Simulation summary

| Compound | Symmetry | Functional | Result |
|---|---|---|---|
| CaCN2 | P21/c, #14 | r²SCAN | dNN(C–N) 1.23 Å; dNN(Ca–N) 2.40 Å |
| Ag4IrY5 | P4/mmm, #123 | r²SCAN | dNN(Y–Ir) 2.99 Å; dNN(Y–Ag) 3.12 Å |